DFT results

* rhombohedral AuMg4Pd2Rh [No. 166], point defect Au_Rh[0], 32-atom supercell, referenced to the pure elements: PET-MAD-S 1.6 (machine-learned potential) formation energy E_f -0.19 eV
* tetragonal Sb5Sr8Te [No. 82], point defect Bi_Sb (site 1 of 2), 1/10 substitution: HSE06 substitution energy 0.29 eV
* tetragonal CoNiPdPt [No. 119]: EAM (force field) (remark: without LO-TO splitting) ω_max(Γ) 258 cm⁻¹
* monoclinic Br2Se2Zr [No. 12]: DD-RSH-CAM theoretical largest energy gap near the Fermi level 2.454 eV, theoretical energy gap between occupied and unoccupied states 2.454 eV
* rhombohedral Co2IrRu2 [No. 160], point defect Au_Co (next to 6 Co and 6 Ru), doped with 25% gold: r²SCAN (remark: doubtful) total spin magnetic moment of the cell 7.763 μB
* tetragonal FeGe2MnY(1 0 0) surface [No. 119], d_slab = 3.9 Å: r2SCAN+rVV10 (remark: doubtful: it includes the strain energy of another functional's geometry) γ_surf 1.70 J/m^2
* triclinic As5Cd4P3 [No. 1]: HSE06 V/N 26.1 Å3/atom
* tetragonal AlGeSc [No. 129], point defect Al_Ge[0], supercell size: 24 atoms: LDA density of states N(E) averaged over approximately EF ± 0.4 eV 0.510 states/eV per atom
* tetragonal Au2SbY5 [No. 140], point defect V_Sb[0], 32-atom supercell, referenced to the pure elements: r²SCAN formation energy E_f 4.10 eV
* In4Ga3P6As [R3m], B substituting for Ga (site 1 of 3), 1 in 9: LDA (remark: doubtful: it includes the strain energy of another functional's geometry) substitution energy 1.87 eV
* orthorhombic Nb5Si3 [No. 69], point defect Au_Nb (11-fold site), 1/20 substitution: r2SCAN+SOC density of states N(E) averaged over approximately EF ± 0.4 eV 0.392 states/eV per atom
* monoclinic Ag2Au3Sn2(0 0 1) surface [No. 12], d_slab = 12.7 Å: TASK vacuum work function 4.31 eV
* Ca2ScOsO6 [P21/c], (010) surface, 5.6 Å film: HSE06 (remark: not the ground state) VBM depth below vacuum 5.49 eV
* hexagonal BSb2Ti6 [No. 189]: PBEsol formation energy per atom -0.59 eV per atom
* orthorhombic Mn2S4Sn [No. 65]: PBEsol+DMFT largest screened d-shell local moment in the paramagnetic phase 4.783 μB, max. d-shell μ_inst 4.806 μB
* tetragonal Sc3Y4(1 0 1) surface [No. 139], d_slab = 10.2 Å: optPBE-vdW density of states N(E) averaged over approximately EF ± 0.2 eV 1.803 states/eV per atom